rev-vdW-DF2 gives H5NCl2 in #44 a CBM effective mass of 0.46 m₀. DFT-r2SCAN gives Cs2SnBrI3 in I4mm a CBM effective mass of 0.17 m₀. DFT-PBEsol predicts that In3GaAl2As6 in #21 has a CBM effective mass of 0.03 m₀. DFT (LDA) predicts that SeO2 (selenium(IV) oxide) in #26 ((010) in-plane biaxial strain of +2%) has a CBM effective mass of 1.21 m₀. rev-vdW-DF2 predicts that MnNiCl6 in #162 (remark: doubtful) has a CBM effective mass of 2.71 m₀. When Ar (solid, Fm-3m) at ambient pressure is measured, the electron mass is 0.5 m_e (from Wannier series of Xe impurity, impurity exciton spectra). rMGGAC gives face-centered cubic argon (under 4 GPa pressure) a CBM effective mass of 0.51 m₀. mBJ gives Ag2Bi2ZrO4Se2 in #139 ((001) in-plane biaxial strain of +1.5%, no out-of-plane cell relaxation) a CBM effective mass of 0.28 m₀. vdW-DF gives CSe2 (carbon diselenide) in #136 a CBM effective mass of 1.62 m₀. mBJ gives BaSrLaNbO6 in #8 (remark: doubtful) a CBM effective mass of 1.50 m₀. DFT-r2SCAN predicts that cubic perovskite strontium stannate ((111) in-plane biaxial strain of +3%, no out-of-plane cell relaxation) has a CBM effective mass of 0.19 m₀. DFT-r2SCAN predicts that Zn2AlNSe2 in Cmc21 has a CBM effective mass of 0.18 m₀. DFT-r2SCAN gives Li4Ba2SrCaP4 in #12 (+1.5% [100] uniaxial strain, lateral dimensions fixed) (remark: doubtful) a CBM effective mass of 0.53 m₀. DFT-PBEsol gives TiMnO4 in P21/c (+1% biaxial strain in the (001) plane) a CBM effective mass of 0.60 m₀. DFT-PBEsol gives ScInAlN3 in #156 (uniaxial [0001] strain of -1.2%) a CBM effective mass of 0.26 m₀. MS2 predicts that Ca2HgO2I2 in #12 (same cell size and shape as Ca2HgO2Br2) has a CBM effective mass of 0.49 m₀. DFT-PBEsol predicts that Li2GeSe3 in #9 (remark: doubtful) has a CBM effective mass of 0.35 m₀.